Computed values

At the DFT (r2SCAN) level, TaWMo2Se8 (P-6m2) (+3% (0001) biaxial strain) shows a N(E) within ~0.4 eV of EF of 0.198 states/eV per atom.